{"compound": "InGaZnO4 (amorphous, quench rate = 3 K/ps)", "system": "Ga atom (with a share of the trapped electrons; neighbours O at 1.87, 1.87 and 1.92 Å; nearest metal In at 2.61 Å; 1.47 Å from the defect) at an O vacancy (charge 0; the missing O was bonded to 1 In, 1 Ga and 1 Zn; nearest metals Ga at 1.5 Å, Zn at 1.8 Å, In at 1.8 Å, In at 3.4 Å and Zn at 3.4 Å)", "method": "r2SCAN", "remark": "not checked against measurements; a learned potential made the glass; with the core hole its sign may differ", "initial-state Ga 1s binding-energy shift (relative to its element's mean in the defect-free film) [eV]": 0.32, "initial-state Ga 1s binding-energy shift (relative to the same atom without the defect) [eV]": 0.43}